Calculated properties

formula, system, method, remark, result
hydroxylated monoclinic HfO2(-111) slab with a terminal OH density of 2.3 nm⁻² and a bridging OH density of 2.3 nm⁻², "reaction [C4H9S]* + MoO2Cl2 → Cl* + [C4H9S]MoO2Cl* at a full inhibitor layer of butanethiol (bound by BuSH + OH* → C4H9S* + H2O; 3.8 per nm²), less one molecule per cell,, 1.31 nm² periodic slab, gas held at 10 Pa", transition-state theory on r²SCAN+rVV10, "not checked against measurements; from a constrained structure, not a true saddle; in the adsorbed product the ligand only bridges to the surface; the product can fall back, so it assumes a further step that takes 1 s; the separated products may be too high; with estimated vibrations", "log10 of the site-normalized net reaction rate in s⁻¹ at 250 °C, with competing channels neglected -1.0; log10 of the site-normalized net reaction rate in s⁻¹ at 400 °C, with competing channels neglected -0.8; log10 of the site-normalized net reaction rate in s⁻¹ at 550 °C, with competing channels neglected -2.4"
amorphous SiO2 with 4.1 OH per nm², "reaction O-[C3H9Si]* + Mn(iPr-amd)2 → O-Mn(iPr-amd)* + [C3H9Si]iPr-amd (Mn(iPr-amd)2 = bis(N,N'-diisopropylacetamidinato)manganese) at a full inhibitor layer of (dimethylamino)trimethylsilane (bound by SiMe3(NMe2) + H* → SiC3H9* + C2H7N; 2.8 per nm²), 1.45 nm² cell, gas at 10 Pa", transition-state theory on HSE06-D3(BJ)//r²SCAN+rVV10, not checked against measurements; a higher saddle may lie on the way; an unconfirmed saddle; one patch of a glass that a learned potential made; the slab has a lower form; with estimated vibrations, "log10 of the site-normalized net reaction rate in s⁻¹ at 150 °C, with competing channels neglected -41.1; log10 of the site-normalized net reaction rate in s⁻¹ at 250 °C, with competing channels neglected -34.5; log10 of the site-normalized net reaction rate in s⁻¹ at 350 °C, with competing channels neglected -30.1"
clean tungsten (110) surface, "reaction Mo(NtBu)2(NMe2)2 → Mo(NtBu)2(NMe2)* + NMe2* (Mo(NtBu)2(NMe2)2 = bis(tert-butylimido)bis(dimethylamido)molybdenum) at a full inhibitor layer of butanethiol (bound by BuSH → C4H9S* + ½ H2; 6.1 per nm²), 1.48 nm² periodic slab, gas held at 10 Pa", transition-state theory on optB88-vdW//r²SCAN+rVV10, "not checked against measurements; a surface atom is drawn up, over an unknown barrier; from a constrained structure, not a true saddle; the final products' energy is unknown; with estimated vibrations", "log10 of the site-normalized net reaction rate in s⁻¹ at 150 °C, with competing channels neglected -106.2; log10 of the site-normalized net reaction rate in s⁻¹ at 250 °C, with competing channels neglected -87.2; log10 of the site-normalized net reaction rate in s⁻¹ at 350 °C, with competing channels neglected -74.2"
clean copper (111) surface, "reaction [C4H9S]* + Ru(EtCp)(NC4H4) → EtCp* + [C4H9S]Ru(NC4H4) (Ru(EtCp)(NC4H4) = (ethylcyclopentadienyl)(pyrrolyl)ruthenium) at a full inhibitor layer of butanethiol (bound by BuSH → C4H9S* + ½ H2; 6.1 per nm²), 1.48 nm² periodic slab, gas held at 10 Pa", transition-state theory on optB88-vdW//r²SCAN+rVV10, "not checked against measurements; a structure isn't fully relaxed; a surface atom is drawn up, over an unknown barrier; an inhibitor lifts off the surface, over an unknown barrier; from a constrained structure, not a true saddle; the final products' energy is unknown; with estimated vibrations", "log10 of the site-normalized net reaction rate in s⁻¹ at 150 °C, with competing channels neglected -42.2; log10 of the site-normalized net reaction rate in s⁻¹ at 250 °C, with competing channels neglected -34.2; log10 of the site-normalized net reaction rate in s⁻¹ at 350 °C, with competing channels neglected -28.8"
pristine TiN(100), "reaction Mo(CO)6 → Mo(CO)5* + CO* at a full inhibitor layer of methanesulfonic acid (bound by MeSO3H → CH3SO3* + ½ H2; 5.6 per nm²), 1.78 nm² periodic slab, gas held at 10 Pa", transition-state theory on rev-vdW-DF2//r²SCAN+rVV10, "not checked against measurements; from a constrained structure, not a true saddle; its electronic state is in doubt; the final products' energy is unknown; with estimated vibrations", "log10 of the site-normalized net reaction rate in s⁻¹ at 150 °C, with competing channels neglected -85.2; log10 of the site-normalized net reaction rate in s⁻¹ at 250 °C, with competing channels neglected -69.3; log10 of the site-normalized net reaction rate in s⁻¹ at 350 °C, with competing channels neglected -58.4"